First-principles data

formula; space group; case; method; remark; defect formation energy [eV]
SrPbSn2O6; Imm2; neutral O-site vacancy (site 2 of 3), 30-atom cell, μ_i = μ_i(pure element); SevenNet-0 (machine-learned potential); -; 3.82
CsB3H3; Fm-3m; neutral B-site vacancy, 28-atom cell, μ_i = μ_i(pure element); GGA-PBEsol; -; 3.01
NbSn5; Pmma; neutral Sn-site vacancy (8-fold site), supercell of 24 atoms, under tin-rich conditions; HSE; doubtful: it includes the strain energy of another functional's geometry; 1.23
TaPt2SSe5; Cm; neutral Pt-site vacancy (next to 1 S and 5 Se), 36-atom cell, μ_i = μ_i(pure element); HSE06+D3(BJ); doubtful: it includes the strain energy of another functional's geometry; 1.38
PdAu14In; Amm2; neutral H interstitial defect, 32-atom cell, μ_i = μ_i(pure element); DFT-LDA; doubtful: it includes the strain energy of another functional's geometry; -0.02
Zr4GeP2; P21/m; neutral P-site vacancy, 28-atom cell, μ_i = μ_i(pure element); MS-PBEl; doubtful: it includes the strain energy of another functional's geometry; 3.50
PtAl3; Cmcm; neutral Al-site vacancy (12-fold site), supercell of 32 atoms, under aluminum-rich conditions; GGA-PBEsol; -; 1.60
K2CdPbO4; P2/m; neutral K-site vacancy (site 1 of 2), 32-atom cell, μ_i = μ_i(pure element); GGA-PBEsol; -; 3.19